formula  case  method  remark  result
H interstitial in amorphous In-Ga-Zn-O (In:Ga:Zn = 1:2:1)  per-site values, averaged  HSE06 (relaxed in HSE06) + transition-state theory with r²SCAN prefactors  a learned potential made the glass; not checked against measurements; only 14 of 32 sites gave a value; in r2SCAN it would probably ionise first at some sites; a larger cell would probably lower r2SCAN's barrier at some sites  log10(k/s⁻¹) for the lowest-barrier M–H → hydroxyl conversion at 100 °C, q = -1 -1.8; log10(k/s⁻¹) for the lowest-barrier M–H → hydroxyl conversion at 250 °C, q = -1 2.5; log10(k/s⁻¹) for the lowest-barrier M–H → hydroxyl conversion at 400 °C, q = -1 4.9
interstitial H in amorphous In-Ga-Zn oxide (In:Ga:Zn = 1:3:2)  mean over sites  HISS + transition-state theory with r²SCAN prefactors  a learned potential made the glass; not checked against measurements; in r2SCAN it would probably ionise first at some sites  log10 of the hop rate (s⁻¹) for the lowest-barrier H jump between metal atoms, charge state -1, 100 °C 1.5; log10 of the hop rate (s⁻¹) for the lowest-barrier H jump between metal atoms, charge state -1, 250 °C 4.7; log10 of the hop rate (s⁻¹) for the lowest-barrier H jump between metal atoms, charge state -1, 400 °C 6.3
O vacancy holding two H in amorphous In-Zn oxide (In:Zn = 1:2)  per-site values, averaged  HSE06 + transition-state theory with r²SCAN prefactors  a learned potential made the glass; not checked against measurements; a larger cell would probably lower r2SCAN's barrier at some sites  log10 of the rate per second for two metal-bound H converting to H2, lowest-barrier path, charge 0, at 100 °C -2.2; log10 of the rate per second for two metal-bound H converting to H2, lowest-barrier path, charge 0, at 250 °C 2.2; log10 of the rate per second for two metal-bound H converting to H2, lowest-barrier path, charge 0, at 400 °C 4.7
V_O + 1H defect complex in low-density a-InGaZnO4, ρ = 5.24 g cm⁻³  per-site values, averaged  r²SCAN + transition-state theory  a learned potential made the glass; not checked against measurements  log10(k/s⁻¹) for the lowest-barrier M–H → hydroxyl conversion at 100 °C, q = +1 -2.8; log10(k/s⁻¹) for the lowest-barrier M–H → hydroxyl conversion at 250 °C, q = +1 1.8; log10(k/s⁻¹) for the lowest-barrier M–H → hydroxyl conversion at 400 °C, q = +1 4.4
an O vacancy holding one H in amorphous In-Zn oxide (In:Zn = 2:1)  mean over sites  DD-PBE0 + transition-state theory with r²SCAN prefactors  a learned potential made the glass; not checked against measurements; in r2SCAN it would probably ionise first at some sites  log10(k/s⁻¹) for the lowest-barrier M–H → hydroxyl conversion at 100 °C, q = +1 -2.1; log10(k/s⁻¹) for the lowest-barrier M–H → hydroxyl conversion at 250 °C, q = +1 2.2; log10(k/s⁻¹) for the lowest-barrier M–H → hydroxyl conversion at 400 °C, q = +1 4.7
O vacancy occupied by two H in amorphous In-Ga-Zn oxide with In:Ga:Zn = 5:1:6  per-site values, averaged  HISS + transition-state theory with r²SCAN prefactors  a learned potential made the glass; not checked against measurements; a larger cell would probably lower r2SCAN's barrier at some sites  log10 of the lowest-barrier hop rate per second, two H on metals → one H on metal + hydroxyl, charge 0, 100 °C -5.9; log10 of the lowest-barrier hop rate per second, two H on metals → one H on metal + hydroxyl, charge 0, 250 °C -0.4; log10 of the lowest-barrier hop rate per second, two H on metals → one H on metal + hydroxyl, charge 0, 400 °C 2.7
an interstitial H2 molecule in amorphous Ga-Zn oxide (Ga:Zn = 1:1)  mean over sites beside voids  HSE06 (relaxed in HSE06) + transition-state theory with r²SCAN prefactors  a learned potential made the glass; not checked against measurements  log10 k, k in s⁻¹, for the lowest-barrier conversion H2 → one H on metal + one hydroxyl, charge state 0, 100 °C 3.6; log10 k, k in s⁻¹, for the lowest-barrier conversion H2 → one H on metal + one hydroxyl, charge state 0, 250 °C 5.9; log10 k, k in s⁻¹, for the lowest-barrier conversion H2 → one H on metal + one hydroxyl, charge state 0, 400 °C 7.2
H_O (one H on an O site) in amorphous Ga2O3  per-site values, averaged  DD-PBE0 + transition-state theory with r²SCAN prefactors  a learned potential made the glass; not checked against measurements  log10(k/s⁻¹) for the lowest-barrier M–H → hydroxyl conversion at 100 °C, q = +1 -5.1; log10(k/s⁻¹) for the lowest-barrier M–H → hydroxyl conversion at 250 °C, q = +1 0.0; log10(k/s⁻¹) for the lowest-barrier M–H → hydroxyl conversion at 400 °C, q = +1 2.9
O vacancy occupied by two H in amorphous In-Ga-Zn oxide with In:Ga:Zn = 1:4:1  per-site values, averaged  r²SCAN + transition-state theory  a learned potential made the glass; not checked against measurements  log10 of the rate per second for two metal-bound H converting to H2, lowest-barrier path, charge 0, at 100 °C -4.3; log10 of the rate per second for two metal-bound H converting to H2, lowest-barrier path, charge 0, at 250 °C 0.8; log10 of the rate per second for two metal-bound H converting to H2, lowest-barrier path, charge 0, at 400 °C 3.6
O vacancy holding two H in amorphous Ga-Zn oxide (Ga:Zn = 2:1)  per-site values, averaged  r²SCAN + transition-state theory  a learned potential made the glass; not checked against measurements  log10 of the hop rate (s⁻¹) for the lowest-barrier H jump between metal atoms, charge state 0, 100 °C 2.1; log10 of the hop rate (s⁻¹) for the lowest-barrier H jump between metal atoms, charge state 0, 250 °C 5.3; log10 of the hop rate (s⁻¹) for the lowest-barrier H jump between metal atoms, charge state 0, 400 °C 7.1
missing oxygen atom in amorphous In-Ga-Zn oxide with In, Ga and Zn in the atomic ratio 5:1:3  per-site values, averaged  HSE06 (relaxed in HSE06) + transition-state theory with r²SCAN prefactors  a learned potential made the glass; not checked against measurements  log10 k_hop(100 °C) in s⁻¹, minimum-Em vacancy jump, vacancy charge +2 3.5; log10 k_hop(250 °C) in s⁻¹, minimum-Em vacancy jump, vacancy charge +2 6.2; log10 k_hop(400 °C) in s⁻¹, minimum-Em vacancy jump, vacancy charge +2 7.7